DFT results

Al₃CrO₆ (R3, rhombohedral); r2SCAN+U; rise of pressure for each kelvin at fixed volume and 300 K by r2SCAN+U: 3.93 MPa/K
SrMnCl₄ (I4₁/a, tetragonal); r2SCAN+U; rise of pressure for each kelvin at fixed volume and 300 K by r2SCAN+U: 1.53 MPa/K
MnB₂O₄ (I4̄, tetragonal); r2SCAN+U; rise of pressure for each kelvin at fixed volume and 300 K by r2SCAN+U: 2.48 MPa/K